Simulation summary

r²SCANh run on Cs2PtI6 [Fm-3m], neutral Pt interstitial, 36-atom cell (remark: doubtful: the k-mesh, or the interpolation on it, may be too coarse) finished: total spin moment per cell = 2 Bohr magnetons, maximum local spin moment = 0.109 Bohr magnetons
DFT-LDA run on Ge3Si3N8 [R3], Sb substituting for Ge, 1 in 6 finished: total spin moment per cell = 0.912 Bohr magnetons, maximum local spin moment = 0.162 Bohr magnetons
GGA-PBEsol run on ordered In0.5Ga0.5Se, neutral gallium vacancy (V(Ga)) in a sheet, 48-atom simulation cell (remark: doubtful) finished: total spin moment per cell = 0.992 Bohr magnetons
GGA-PBEsol run on Al2PAs [P-4m2], neutral As vacancy, 64-atom cell (remark: doubtful: the moment doesn't fit the electron count, so bands are partly filled on this k-mesh) finished: total spin moment per cell = 0.750 Bohr magnetons, maximum local spin moment = 0.032 Bohr magnetons
r2SCAN meta-GGA run on tetragonal Li6O2ClBr [P4/mmm], substitutional magnesium impurity at the lithium site (Mg(Li)) (site 2 of 3), 1/18 substitution finished: total spin moment per cell = 1 Bohr magnetons
DFT-LDA run on monoclinic ZnN4H8Br2 [C2/m], neutral nitrogen-on-bromine antisite defect (N(Br)), 30-atom simulation cell finished: total spin moment per cell = 2 Bohr magnetons, maximum local spin moment = 1.945 Bohr magnetons
r²SCAN+D3(BJ) run on Si6CN7 [P-3], far pair (remark: doubtful) finished: total spin moment per cell = 2 Bohr magnetons
r2SCAN meta-GGA run on spinel tritin tetranitride, neutral tin vacancy (V(Sn)) (6-fold site), 28-atom simulation cell finished: total spin moment per cell = 4 Bohr magnetons
rev-vdW-DF2 run on monoclinic iron(III) oxychloride [P2/c], substitutional manganese impurity at the iron site (Mn(Fe)), 1/12 substitution (remark: doubtful: the moment doesn't fit the electron count, so bands are partly filled on this k-mesh) finished: total spin moment per cell = 1.28 Bohr magnetons, maximum local spin moment = 3.613 Bohr magnetons
GGA-PBE run on orthorhombic YScInN3 [Imm2], substitutional titanium impurity at the indium site (Ti(In)), 1-in-5 doping, with -1% equibiaxial strain parallel to (100) (remark: doubtful) finished: total spin moment per cell = 0.291 Bohr magnetons, maximum local spin moment = 0.094 Bohr magnetons
PBEsol+U run on orthorhombic ZnSiN2 [Pna21], Ga substituting for Si, 25% Ga (remark: doubtful: the moment doesn't fit the electron count, so bands are partly filled on this k-mesh) finished: total spin moment per cell = 0.807 Bohr magnetons, maximum local spin moment = 0.118 Bohr magnetons
PBE+D4 run on rhombohedral In4AlP3As2 [R3m], substitutional carbon impurity at the phosphorus site (C(P)) (next to 3 Al and 1 In), 16.7% C substitution (remark: doubtful) finished: total spin moment per cell = 0.197 Bohr magnetons, maximum local spin moment = 0.348 Bohr magnetons
GGA-PBEsol run on monoclinic MgCd2ZnO4 [Pm], substitutional arsenic impurity at the oxygen site (As(O)) (next to 1 Cd, 1 Mg and 2 Zn), 6.25% As substitution finished: total spin moment per cell = 1.01 Bohr magnetons, maximum local spin moment = 0.289 Bohr magnetons
PBE+D3(BJ) run on 6H-zinc monosulfide [P63mc], substitutional lithium impurity at the zinc site (Li(Zn)) (site 2 of 3), 1/18 substitution (remark: doubtful) finished: total spin moment per cell = 0.191 Bohr magnetons, maximum local spin moment = 0.040 Bohr magnetons
RPBE run on orthorhombic ordered Hf0.25Zr0.75O2 [Pmm2], substitutional yttrium impurity at the zirconium site (Y(Zr)) (site 2 of 2), 1/6 substitution (remark: doubtful: the moment doesn't fit the electron count, so bands are partly filled on this k-mesh) finished: total spin moment per cell = 0.793 Bohr magnetons, maximum local spin moment = 0.121 Bohr magnetons
PBEsol+D3(BJ) run on trigonal LaLuO2S [P3m1], substitutional strontium impurity at the lanthanum site (Sr(La)), 1 in every 7, with +1.5% equibiaxial strain parallel to (0001) in the ordered crystal's frame finished: total spin moment per cell = 1 Bohr magnetons, maximum local spin moment = 0.178 Bohr magnetons
GGA-PBEsol run on InAl2N3 [P3m1], Cd substituting for Al (site 2 of 4), 1 in 12 (remark: doubtful: the moment doesn't fit the electron count, so bands are partly filled on this k-mesh) finished: total spin moment per cell = 0.752 Bohr magnetons, maximum local spin moment = 0.202 Bohr magnetons
r2SCAN meta-GGA run on LiNbO2 [P63/mmc], Zr substituting for Nb, under +1% of biaxial strain in the (0001) plane, 1 in 8 (remark: doubtful) finished: total spin moment per cell = 0.310 Bohr magnetons, maximum local spin moment = 0.063 Bohr magnetons
RPBE run on trigonal ZrSiC2 [P3m1], neutral zirconium vacancy (V(Zr)) (site 2 of 3), 36-atom simulation cell (remark: doubtful) finished: total spin moment per cell = 0.401 Bohr magnetons, maximum local spin moment = 0.049 Bohr magnetons
r²SCAN+D4 run on Al4P3As [Amm2], neutral P vacancy (site 1 of 2), 32-atom cell (remark: doubtful) finished: total spin moment per cell = 0.333 Bohr magnetons, maximum local spin moment = 0.034 Bohr magnetons
RPBE run on HfSi2N4 [Cc], O substituting for N (site 1 of 4), 1 in 16 (remark: doubtful) finished: total spin moment per cell = 0.027 Bohr magnetons, maximum local spin moment = 0.003 Bohr magnetons
DFT-LDA run on monoclinic Ge2SiN4 [Cc], neutral nitrogen self-interstitial (N(i)), 28-atom simulation cell finished: total spin moment per cell = 0.992 Bohr magnetons, maximum local spin moment = 0.170 Bohr magnetons
GGA-PBEsol run on orthorhombic K2AgAs [Cmcm], substitutional tin impurity at the arsenic site (Sn(As)), 25% Sn substitution finished: total spin moment per cell = 1 Bohr magnetons, maximum local spin moment = 0.229 Bohr magnetons
rev-vdW-DF2 run on epsilon-molybdic anhydride, substitutional nitrogen impurity at the oxygen site (N(O)) (2-fold site), 8.33% N substitution finished: total spin moment per cell = 1 Bohr magnetons, maximum local spin moment = 0.509 Bohr magnetons
PBE+D3(BJ) run on β-trigermanium tetranitride [P63/m], substitutional aluminum impurity at the germanium site (Al(Ge)), 8.33% Al substitution (remark: doubtful: the moment doesn't fit the electron count, so bands are partly filled on this k-mesh) finished: total spin moment per cell = 0.548 Bohr magnetons, maximum local spin moment = 0.163 Bohr magnetons
DFT-LDA run on tetragonal zirconium(IV) oxide, substitutional nitrogen impurity at the oxygen site (N(O)), 1/16 substitution finished: total spin moment per cell = 1 Bohr magnetons, maximum local spin moment = 0.481 Bohr magnetons
r2SCAN meta-GGA run on orthorhombic Al5P2As2Sb [Imm2], substitutional germanium impurity at the phosphorus site (Ge(P)) (site 1 of 2), 1/6 substitution (remark: doubtful) finished: total spin moment per cell = 0.500 Bohr magnetons, maximum local spin moment = 0.064 Bohr magnetons
HSEsol run on hexagonal Na6PBi [P-6m2], neutral sodium vacancy (V(Na)) (3-fold site), 24-atom simulation cell (remark: doubtful: a missing or small moment may come from starting with too little spin, or none) finished: total spin moment per cell = 0.000 Bohr magnetons, maximum local spin moment = 0.000 Bohr magnetons
AM05 run on sulvanite-type Cu3TaS4 [P-43m], Ni substituting for Cu, 1 in 12 finished: total spin moment per cell = 1 Bohr magnetons, maximum local spin moment = 0.595 Bohr magnetons
GGA-PBE run on rhombohedral scandium orthoaluminate [R3c], substitutional lead impurity at the aluminum site (Pb(Al)), 12.5% Pb substitution finished: total spin moment per cell = 0.999 Bohr magnetons, maximum local spin moment = 0.255 Bohr magnetons
RPBE run on carbon, nitrogen on a lattice site (N(C)) in a sheet, +1.5% in-plane biaxial strain, 12.5% N doping (remark: doubtful) finished: total spin moment per cell = 0.151 Bohr magnetons, maximum local spin moment = 0.050 Bohr magnetons
DFT-LDA run on Mo2STe3 [P3m1], Fe substituting for Mo (next to 3 S and 3 Te), 12.5% Fe (remark: doubtful: the moment doesn't fit the electron count, so bands are partly filled on this k-mesh) finished: total spin moment per cell = 2.125 Bohr magnetons, maximum local spin moment = 1.898 Bohr magnetons